{"formula": "AlN(101̄0) with coadsorbed OH and H, one on each first-layer Al and N atom, respectively", "case": "surface O atom (bonded to Al, and to Ti of the adsorbate; level with the adsorbate-free surface's top heavy atom) beside the adsorbed product of the step O-H* + Ti(NMe2)4 → O-Ti(NMe2)3* + HNMe2, coverage 1.08 × 10¹⁴ cm⁻²", "xc": "r²SCAN ΔSCF on r²SCAN+rVV10 geometries", "remark": "its lab check passed, but had no case like this; the surface is metastable, as it has a lower form; the product may have lower forms", "O 1s binding energy (referenced to the vacuum level of the adsorbate-free surface, calibrated to one measured line) [eV]": 534.98}